Mo2Ti2V (R-3m) was studied in HSE06 (remark: doubtful: it includes the strain energy of another functional's geometry), where its enthalpy of formation equals -0.04 eV/atom.
Within r²SCAN+rVV10, Ba6CuNi (P-31c) is found to have an enthalpy of formation of 0.06 eV/atom.
BaHfO6Sc2 (Pmc2_1) was studied in r²SCAN, where its enthalpy of formation equals -3.58 eV/atom.
Within PET-MAD-S 1.6 (machine-learned potential), Cl6Fr2NaTl (Fm-3m) is found to have an enthalpy of formation of -1.81 eV/atom.
Within r²SCAN, YNiZn3 (P21/m) is found to have an enthalpy of formation of -0.32 eV/atom.
V6B3C (C2/m) was studied in r²SCAN, where its enthalpy of formation equals -0.57 eV/atom.
Within r²SCAN+rVV10, tin monotelluride (SnTe) (Pnma) is found to have an enthalpy of formation of -0.27 eV/atom. Measurements on SnTe (Fm-3m) find a formation enthalpy of -61.3 kJ/mol (298 K).
Hf3Pd2Zr (P4mm) was studied in rev-vdW-DF2 (remark: doubtful: it includes the strain energy of another functional's geometry), where its enthalpy of formation equals -0.53 eV/atom.